At the RPBE on r²SCAN+rVV10 geometries level, a shorted capacitor of polar (Pca21) HfO2 (001) between Pd(111) electrodes (8 cation planes thick, fcc Pd strained to fit the film, abrupt single-domain model, polarization counted from cubic fluorite) (remark: not checked against measurements; the electrode is strained by up to 5.3%; an electrode reconstructed) shows an out-of-plane internal field E_int in the film (positive if parallel to the polarization) of 4.0 MV/cm.

At the LDA on r²SCAN+rVV10 geometries level, the short-circuited Ru(0001)/Pca2_1-HfO₂(111)/Ru(0001) heterostructure (6 cation planes thick, hcp Ru strained to fit the film, abrupt single-domain model, polarization counted from cubic fluorite, with 1/2 N added for each outermost cation at its top interface, polarized away from the top interface) (remark: not checked against measurements) shows an out-of-plane internal field E_int in the film (positive if parallel to the polarization) of -1.1 MV/cm.

According to r²SCAN+rVV10, a shorted capacitor of wurtzite Al0.67Sc0.33N (0001) on Pt(111) and under Ti(0001) (8 cation planes thick, ordered alloy with zigzag chains of the rarer cation, fcc Pt and hcp Ti strained to fit the film, single domain, polarized toward the top interface) (remark: not checked against measurements; an electrode reconstructed; an interface reacted) has an out-of-plane internal field E_int in the film (positive if parallel to the polarization) of -3.6 MV/cm.

At the PBEsol on r²SCAN+rVV10 geometries level, a tetragonal KNbO₃(001) thin film (space group P4mm) with iron (001) top and bottom electrodes shorted together (17 cation planes thick, ending in NbO2, bcc Fe strained to fit the film, abrupt single-domain model) (remark: not checked against measurements; sensitive to the k-mesh; carriers spilled into the film in r2SCAN+rVV10, so barriers and fields reflect a pinned band edge, not the interface) shows an out-of-plane internal field E_int in the film (positive if parallel to the polarization) of -2.0 MV/cm.

At the r²SCAN+rVV10 level, a polar Pca2_1 Hf₀.₅Zr₀.₅O₂(001) slab between the Zr faces of two ZrB₂(0001) electrodes shorted together (8 cation planes thick, ordered alloy, AlB2-type ZrB2 strained to fit the film, abrupt single-domain model, polarization counted from cubic fluorite) (remark: not checked against measurements; the film became distorted at an interface) shows an out-of-plane internal field E_int in the film (positive if parallel to the polarization) of -4.1 MV/cm.

At the r²SCAN+rVV10 level, a metal–ferroelectric–metal stack (P4mm PbZr₀.₅Ti₀.₅O₃ (001) film, TiN (001) electrodes, short-circuited) (17 cation planes thick, ending in PbO, ordered alloy, rock-salt TiN strained to fit the film, abrupt single-domain model) (remark: not checked against measurements; the electrode is strained by up to 5.5%; sensitive to spin; a band edge is near the Fermi level in r2SCAN+rVV10, so carriers may spill into the film) shows an out-of-plane internal field E_int in the film (positive if parallel to the polarization) of 1.8 MV/cm.

At the TASK on r²SCAN+rVV10 geometries level, (0001)-oriented wurtzite Al₀.₆₇Sc₀.₃₃N sandwiched between bottom Mo(110) and top Al(111) in short circuit (8 cation planes thick, ordered alloy with zigzag chains of the rarer cation, bcc Mo and fcc Al strained to fit the film, abrupt single-domain model, polarized away from the top interface) (remark: not checked against measurements; an electrode reconstructed) shows an out-of-plane internal field E_int in the film (positive if parallel to the polarization) of 2.8 MV/cm.

According to r²SCAN+rVV10, a polar Pca2_1 Hf₀.₅Zr₀.₅O₂(001) slab between the Ta faces of two TaN(111) electrodes shorted together (8 cation planes thick, ordered alloy, rock-salt TaN strained to fit the film, abrupt single-domain model, polarization counted from cubic fluorite, with 1/2 N added for each outermost cation at its top interface, polarized toward the top interface) (remark: not checked against measurements; an electrode reconstructed; the film became distorted at an interface) has an out-of-plane internal field E_int in the film (positive if parallel to the polarization) of -0.6 MV/cm.

According to r²SCAN+rVV10, a polar Pca2_1 Hf₀.₅Zr₀.₅O₂(001) slab between the Ti faces of two TiN(111) electrodes shorted together (8 cation planes thick, ordered alloy, rock-salt TiN strained to fit the film, abrupt single-domain model, polarization counted from cubic fluorite, with Nb in place of the metal of the electrode's first plane at its top interface, polarized toward the top interface) (remark: not checked against measurements) has an out-of-plane internal field E_int in the film (positive if parallel to the polarization) of 4.6 MV/cm.

At the r²SCAN+rVV10 level, the short-circuited Al(110)/Pca2_1-Hf₀.₅Zr₀.₅O₂(001)/Al(110) heterostructure (8 cation planes thick, ordered alloy, fcc Al strained to fit the film, abrupt single-domain model, polarization counted from cubic fluorite) (remark: not checked against measurements; the electrode is strained by up to 6.9%; an electrode reconstructed) shows an out-of-plane internal field E_int in the film (positive if parallel to the polarization) of 2.3 MV/cm.

At the PBEsol on r²SCAN+rVV10 geometries level, a Pca2_1 Hf₀.₅Zr₀.₅O₂(001) ferroelectric capacitor with Ir(001) electrodes under short-circuit boundary conditions (8 cation planes thick, ordered alloy, fcc Ir strained to fit the film, abrupt single-domain model, polarization counted from cubic fluorite) (remark: not checked against measurements; the electrode is strained by up to 7.4%; an electrode reconstructed) shows an out-of-plane internal field E_int in the film (positive if parallel to the polarization) of 4.5 MV/cm.

At the RPBE on r²SCAN+rVV10 geometries level, the short-circuited W(110)/Pca2_1-HfO₂(001)/W(110) heterostructure (8 cation planes thick, bcc W strained to fit the film, abrupt single-domain model, polarization counted from cubic fluorite, with 1/2 N added for each outermost cation at its top interface, polarized toward the top interface) (remark: not checked against measurements) shows an out-of-plane internal field E_int in the film (positive if parallel to the polarization) of 1.1 MV/cm.

At the r²SCAN+rVV10 level, a shorted capacitor of wurtzite Ga0.67Sc0.33N (0001) between N-ended ZrN(111) electrodes (8 cation planes thick, ordered alloy with zigzag chains of the rarer cation, rock-salt ZrN strained to fit the film, abrupt single-domain model) (remark: not checked against measurements; an electrode reconstructed) shows an out-of-plane internal field E_int in the film (positive if parallel to the polarization) of -8.6 MV/cm.

At the r²SCAN+rVV10 level, a shorted MIM capacitor with a wurtzite AlN(0001) dielectric and Pt(111) electrodes (8 cation planes thick, fcc Pt strained to fit the film, single domain, with 1/3 F added for each outermost cation at its top interface, polarized away from the top interface) (remark: not checked against measurements; an interface reacted) shows an out-of-plane internal field E_int in the film (positive if parallel to the polarization) of 2.7 MV/cm.

According to LDA on r²SCAN+rVV10 geometries, the short-circuited Ru(0001)/Pca2_1-Hf₀.₅Zr₀.₅O₂(111)/Ru(0001) heterostructure (6 cation planes thick, ordered alloy, hcp Ru strained to fit the film, abrupt single-domain model, polarization counted from cubic fluorite, with Al in place of the metal of the electrode's first plane at its top interface, polarized away from the top interface) (remark: not checked against measurements) has an out-of-plane internal field E_int in the film (positive if parallel to the polarization) of 5.6 MV/cm.

At the RPBE on r²SCAN+rVV10 geometries level, the short-circuited Ru(0001)/Pca2_1-ZrO₂(111)/Ru(0001) heterostructure (6 cation planes thick, hcp Ru strained to fit the film, abrupt single-domain model, polarization counted from cubic fluorite, with 1/2 F added for each outermost cation at its top interface, polarized toward the top interface) (remark: not checked against measurements; rough, as the potential in the film isn't linear; the film became distorted at an interface) shows an out-of-plane internal field E_int in the film (positive if parallel to the polarization) of 1.2 MV/cm.

At the LDA on r²SCAN+rVV10 geometries level, wurtzite Al₀.₆₇Sc₀.₃₃N(0001) grown on Pt(111) and capped with Au(111), under short-circuit conditions (8 cation planes thick, ordered alloy with zigzag chains of the rarer cation, fcc Pt and fcc Au strained to fit the film, abrupt single-domain model, polarized toward the top interface) (remark: not checked against measurements) shows an out-of-plane internal field E_int in the film (positive if parallel to the polarization) of -1.6 MV/cm.

At the LDA on r²SCAN+rVV10 geometries level, a shorted MIM capacitor with a wurtzite Al₀.₆₇Sc₀.₃₃N(0001) dielectric and Mo(110) electrodes (8 cation planes thick, ordered alloy with zigzag chains of the rarer cation, bcc Mo strained to fit the film, single domain, with 1/3 F added for each outermost cation at its top interface, polarized toward the top interface) (remark: not checked against measurements) shows an out-of-plane internal field E_int in the film (positive if parallel to the polarization) of 1.7 MV/cm.